1. Si (silicon), (C_Si + Clᵢ) complex, net spin 1 μB at charge 0 and 0 μB at charge -1, in a metastable form at charge -1: r2SCAN + one-dimensional multiphonon theory with HSE06 coupling (remark: one charge would lose its carrier to a band; such values missed their lab check badly, and real capture can be far faster) σn(T = 300 K) for direct multiphonon capture of an electron at a defect of charge 0 1.2e-16 cm²
2. 4H-silicon carbide, (P_C + Cᵢ) complex, on the hexagonal site of C, net spin 0 μB at charge +1 and 1 μB at charge 0: DD-r2SCAN + one-dimensional multiphonon theory with HSE06 coupling (remark: may be a broken-symmetry spin state; it has rearranged away from the named sites; the carrier moves to other atoms on the way, and a lower barrier may exist; such values missed their lab check badly, and real capture can be far faster) direct multiphonon hole capture cross-section at 300 K, charge state 0 2.7e-21 cm²
3. monoclinic hafnia in P2₁/c, (Lu_Hf + Lu_Hf) complex, net spin 1 μB at charge -1 and 0 μB at charge -2, in a metastable form at charge -2: DD-r2SCAN + one-dimensional multiphonon theory with HSE06 coupling (remark: one charge is never the lowest (negative U); the pair isn't bound at some charges; the host also self-traps holes; from an extrapolated curve; near or past the s-wave limit, so it only shows fast capture; such values missed their lab check badly, and real capture can be far faster) direct multiphonon hole capture cross-section at 300 K, charge state -2 2.9e-12 cm²